DFT results

compound  space group  method  remark  mixing enthalpy with respect to Fm$\bar{3}$m Na$_{2}$O and Fm$\bar{3}$m Li$_{2}$O [meV atom⁻¹]
ordered Na$_{0.25}$Li$_{1.75}$O  P$\bar{4}$3m, no. 215  DFT-LDA  -  69.48
NaLiO  F-43m  GGA-PBE  doubtful: it includes the strain energy of another functional's geometry  140.5